DFT results

Q: What does TASK give for O vacancy near the amorphous HfO2/amorphous Al2O3 interface (d = 0.1 Å from interface 1 into a-Al2O3, first shell 1 Al / 2 Hf) (remark: one site in one model; shallow levels aren't counted; the defect moves or rebonds away from this site; a lower structure may be missing)?
A: The stable charge with the Fermi level at the VBM of amorphous HfO2 is 2 e and the stable charge with the Fermi level at the CBM of amorphous HfO2 is -2 e.